Simulation summary

Formula  Case  Theory  Remark  Vertical ionization energy [eV]  Adiabatic ionisation potential (AIP) [eV]  AEA [eV]  Vertical detachment energy of the anion [eV]
gaseous TeH(hmds)  name: (bis(trimethylsilyl)amido)hydridotellurium  B2GP-PLYP-D3(BJ)//ωB97X-D3(BJ)  not checked against measurements  7.95  7.17  0.96  2.27